DFT results

compound & symmetry & theory & shear modulus [GPa] & Young's modulus [GPa] \\
\hline
Tl5Tm2Bi3Te10 & C2/m & r2SCAN+rVV10 & 18 & 46 \\
scandium hafnium nickel silicide ScHf3Ni2Si4 & Cm & r2SCAN meta-GGA & 94.2 & 237 \\
GeNi2PRa & P4/nmm & r2SCAN meta-GGA & 30 & 78 \\
manganese antimonide Mn3Sb & Cmcm & r2SCAN meta-GGA & 34.4 & 88 \\
barium strontium uranium oxide BaSr2UO6 & Pc & r2SCAN meta-GGA & 42 & 110 \\
aluminum tin oxide Al2SnO5 & C2/c & r2SCAN meta-GGA & 133 & 335 \\
titanium manganese phosphide TiMnP & P-62m & r2SCAN meta-GGA & 112.9 & 263 \\
manganese aluminum silicide MnAlSi & P4/nmm & r2SCAN meta-GGA & 158 & 369 \\